DFT results

According to DFT-r2SCAN, nitrogen at the Σ13 (510) symmetric tilt boundary about the [001] axis in fcc copper (interstitial, 1.02 solute atoms/nm²) has a nearest-neighbor N-Cu distance (shortest) of 1.92 Å, a net Bader charge of the N solute atom of -1.25 e and a grain boundary expansion relative to the clean boundary, measured along the boundary normal of 0.05 Å.